H interstitial near the amorphous Al2O3/amorphous In3GaZn2O8 interface (3.6 Å into the amorphous In3GaZn2O8 from interface 2, bonded to 1 O at charge +1, bonded to 1 In + 1 Zn at charge -1) was studied in TASK (remark: one site in one model; shallow levels aren't counted), where its stable charge across the gap of amorphous In3GaZn2O8 equals 1 e.
Within r2SCAN, H interstitial near the amorphous HfO2/amorphous In3GaZn2O8 interface (0.1 Å into the amorphous HfO2 from interface 2, bonded to 1 O at charge +1, bonded to 1 Hf + 1 In at charge -1) (remark: one site in one model; shallow levels aren't counted) is found to have a stable charge across the gap of amorphous In3GaZn2O8 of 1 e.